DFT results

LC-ωPBE-D3(BJ)/SMD//B3LYP-D4 with no outer waters and a literature proton hydration energy predicts that H⁺ dissociation from C7H6NO4⁺ (the conjugate acid of C7H5NO4) in aqueous medium (ligand, in any protonation state: dipicolinate) (remark: the same calculation in ωB97M-V/SMD missed its lab check; the method's mean absolute error on like measurements is 3.8 log units) has a −log Ka at 25 °C of -2.3.
DFT (r2SCAN) predicts that an H atom (neighbours In at 1.87 Å (which has 5 O), In at 2.08 Å (4 O), Zn at 2.17 Å (4 O); nearest O at 2.56 and 2.69 Å) at an O vacancy holding two H (charge 0; as two H on metals; the missing O was bonded to 3 In; nearest metals In at 1.9 Å, In at 2.2 Å, In at 2.3 Å, Zn at 2.9 Å and Zn at 3.2 Å) in amorphous InGaZnO_x (In/Ga/Zn molar ratio 4/2/3) (remark: such values missed their lab check, which had only other elements; a learned potential made the glass) has a ²H QCC (C_Q) of 0.043 MHz and an asymmetry parameter η of the electric field gradient tensor of 0.63.